Calculated properties

At the DFT-r2SCAN level, the (100) face of V5Ru2Fe (space group I4/mmm) (10.3 Å thick layer) shows an average nearest-neighbor distance ⟨dNN⟩ of 2.461 Å, a separation of the film's two opposite outermost atomic planes of 8.373 Å and a smallest interatomic separation of 2.327 Å.
According to DFT-PBEsol, the (101) face of Mn2Co4Ga2C (space group I4/mmm) (16.8 Å thick layer) has an average nearest-neighbor distance ⟨dNN⟩ of 2.023 Å, a separation of the film's two opposite outermost atomic planes of 15.18 Å and a smallest interatomic separation of 1.861 Å.
At the DFT-r2SCAN level, the (001) surface of Sc4FeTe (space group C2/c) (10.1 Å film) shows an average nearest-neighbor distance ⟨dNN⟩ of 2.559 Å, a separation of the film's two opposite outermost atomic planes of 8.982 Å and a smallest interatomic separation of 2.309 Å.
At the DFT-r2SCAN level, the (10-10) face of BaPd2Ga (space group P63/mmc) (7.6 Å thick layer) shows an average nearest-neighbor distance ⟨dNN⟩ of 2.695 Å, a separation of the film's two opposite outermost atomic planes of 6.224 Å and a smallest interatomic separation of 2.538 Å.